Computed values

Na interstitial at the (111) coherent twin boundary in GaP (gallium monophosphide) (F-43m) (a rotation twin, charge +1, relative to its lowest site in the bulk on the polar fault's lower-energy side) was studied in r²SCAN (VASP) (remark: not checked against measurements; uncertain by about 0.005 eV from the potential step across the fault), where its E_site (9.1 Å from the fault midplane toward the anion face, neighbors: 4 P) equals 0.150 eV. Ca on Ag's site at the coherent twin boundary on (111) in Ag (Fm-3m) (relative to its site in the bulk) was studied in r²SCAN (VASP) (remark: not checked against measurements), where its segregation energy in a hexagonally stacked layer 0.0 Å from the fault centre equals -0.020 eV, its E_seg (cubic stacking, 2.4 Å from the fault midplane) equals -0.013 eV and its E_seg (cubic stacking, 4.8 Å from the fault midplane) equals 0.000 eV.